DFT results

MgCd₂Hg₂Te₅ (space group No. 8); r2SCAN+D4; theoretical widest gap near the Fermi level 0.473 eV; theoretical gap between filled and empty levels 0.473 eV